Simulation summary

DFT-r2SCAN run on InAuF4 in Cmmm, No. 65 finished: electron effective mass = 0.55 electron masses
DFT-PBE run on monoclinic tungsten trioxide in P21/c, No. 14, -0.8% uniaxial strain along [100] (remark: doubtful) finished: electron effective mass = 0.34 electron masses; vs experiment: unstrained WO3 (P21/c): electron mass = 0.9 m_e (298 K, approximate value)
DFT (LDA) run on Y3TlZnP4 in P-43m finished: electron effective mass = 0.67 electron masses
GLLB-SC run on Tl2As2TiS6 in P-3, No. 147 (remark: doubtful) finished: electron effective mass = 1.25 electron masses